First-principles data

## As$_2$SeSBr$_2$ (space group Pm)
PET-OMat-S+D3(BJ) (machine-learned potential) results
remark: without LO-TO splitting
top zone-centre optical mode: 313 1/cm

## lanthanum fluoroselenide (space group P6$_3$/mmc), ε$_{biax}$ = +1% in the (0001) plane
PBEsol results
remark: without LO-TO splitting
top zone-centre optical mode: 289 1/cm

## Sc3GaAl4N8 (space group Cm)
MACE-MPA-0+D3(BJ) (machine-learned potential) results
remark: without LO-TO splitting
top zone-centre optical mode: 746 1/cm

## TeAsI (space group P3m1)
PET-MAD-S 1.6+D3(BJ) (machine-learned potential) results
remark: without LO-TO splitting
top zone-centre optical mode: 216 1/cm

## TiNi7 (space group P-6m2)
PET-OMat-S (machine-learned potential) results
remark: without LO-TO splitting
top zone-centre optical mode: 287 1/cm

## Rb$_3$CoH$_6$ (space group Fm$\bar{3}$m)
r²SCAN results
remark: without LO-TO splitting
top zone-centre optical mode: 1808 1/cm

## WAu$_4$ (space group I4/m)
HSE06 results
remark: without LO-TO splitting
top zone-centre optical mode: 151 1/cm

## LiSbS$_2$ (space group Pnma)
MACE-MPA-0+D3(BJ) (machine-learned potential) results
remark: without LO-TO splitting
top zone-centre optical mode: 414 1/cm

## rock-salt lutetium monobismuthide (space group Fm$\bar{3}$m), -1.5% uniaxial deformation along [001]
PET-OMAD-S (machine-learned potential) results
remark: without LO-TO splitting
top zone-centre optical mode: 111 1/cm

## Cr$_{13}$Sn$_3$ (space group Pm$\bar{3}$m)
PET-OMat-S (machine-learned potential) results
remark: without LO-TO splitting
top zone-centre optical mode: 287 1/cm

## HfPdCdAl (space group F-43m)
HSE06 results
remark: without LO-TO splitting
top zone-centre optical mode: 214 1/cm

## CoPtNiSi3 (space group Pmm2)
PET-OMat-S (machine-learned potential) results
remark: doubtful: it relaxed to a cell whose proportions differ from the given one's by over 8%; without LO-TO splitting
top zone-centre optical mode: 409 1/cm

## CaCoNiSi$_2$ (space group I$\bar{4}$m2)
r²SCAN results
remark: without LO-TO splitting
top zone-centre optical mode: 376 1/cm

## Sr$_2$CuN$_2$O$_8$ (space group C2/m)
MACE-MPA-0 (machine-learned potential) results
remark: without LO-TO splitting
top zone-centre optical mode: 953 1/cm

## CuAsSe$_4$ (space group I4$_1$md)
PET-OMAD-S (machine-learned potential) results
remark: without LO-TO splitting
top zone-centre optical mode: 234 1/cm

## SnCo2SeS2 (space group C2/m)
PET-OMat-S (machine-learned potential) results
remark: without LO-TO splitting
top zone-centre optical mode: 337 1/cm